DFT results

| Formula | Space group | experiment | Theory | Calculated band-gap energy [eV] |
|---|---|---|---|---|
| CaPb(CN₂)₂ | No. 166 | - | DFT-HSE06 | 3.27 |
| Cs₃TlTeS | No. 31 | - | DFT-HSE06 | 2.08 |
| Cs₂GeBrF₅ | No. 107 | - | DFT-HSE06 | 5.50 |
| KSrCd4 | Imm2 | - | DFT-r2SCAN | 0.00 |
| LiCN | No. 186 | - | DFT-HSE06 | 6.58 |
| LiNi4As2 | P42/mnm | - | DFT-r2SCAN | 0.00 |
| TlBF4 | F-43m | - | DFT-r2SCAN | 6.48 |
| TlNbOCl₄ | No. 5 | - | DFT-HSE06 | 2.62 |
| NaHgF₄ | No. 119 | - | DFT-HSE06 | 2.39 |
| Ba₃Ag₃Bi₂Sb | No. 156 | - | DFT-HSE06 | 0.07 |
| KTh₂AsSe₃ | No. 9 | - | DFT-r2SCAN | 1.42 |
| PtF₄ | No. 43 | - | DFT-HSE06 | 3.47 |
| salesite Cu(IO₃)(OH) | - | - | DFT-r2SCAN | 1.80 |
| CsCl-type TlI | No. 221 | TlI (Cmcm): band gap 2.8 eV | HSE06+D3 | 2.03 |
| La₂TaSbO₈ | No. 8 | - | DFT-HSE06 | 4.97 |
| LiCuS | F-43m | LiCuS (phase not stated): optical gap 2.5 eV (forbidden direct transition assumed, sputtered film, optical transmission and reflection) | HSEsol | 2.27 |